CoLa2GeN (P21/m)
functional: r2SCAN
remark: metallic, and in good metals electrons carry most of the heat
Pugh ratio (K/G): 2.18
speed of longitudinal sound waves: 4.37 km s⁻¹
S-wave velocity V_S: 2.33 km s⁻¹
Debye velocity: 2.60 km s⁻¹
Θ_D: 281 K
minimum lattice thermal conductivity: 0.66 W/mK

RhNiW (Imm2)
functional: r2SCAN
remark: metallic, and in good metals electrons carry most of the heat
Pugh ratio (K/G): 2.47
speed of longitudinal sound waves: 5.60 km s⁻¹
S-wave velocity V_S: 2.87 km s⁻¹
Debye velocity: 3.22 km s⁻¹
Θ_D: 404 K
minimum lattice thermal conductivity: 1.1 W/mK